Simulation summary

optB88-vdW predicts that the (101) tetragonal Ir₂NiO₆ surface in P4₂/mnm, #136 (8.0 Å slab) has a work function of 6.13 eV. DFT (r2SCAN) predicts that the (010) monoclinic Y₃Ru₂Ge₄ surface in C2/m, #12 (4.3 Å slab) has a work function of 3.96 eV. r²SCAN+SOC predicts that the (100) surface of YPt2Cu in I4/mmm (10.2 Å film) has a work function of 3.69 eV. BLYP predicts that the (10-11) surface of Ni3Si4 in R-3m (9.3 Å film) has a work function of 4.38 eV. r²SCAN+SOC predicts that the (11-20) hexagonal Ti₄C₂PSe surface in P-6m2, #187 (8.0 Å slab) has a work function of 4.22 eV. DFT (r2SCAN) gives the (010) monoclinic K₂N₂F surface in C2/m, #12 (5.7 Å slab) a work function of 1.19 eV. HISS predicts that a film, in (010) orientation, of PtCoGe (about 9 Å thick, orientation given in the ordered crystal's axes, with nickel in place of the outermost cobalt) (remark: doubtful) has a work function of 5.01 eV. optPBE-vdW gives the (001) tetragonal IrPt₈ surface in I4/mmm, #139 (3.9 Å slab) a work function of 5.92 eV.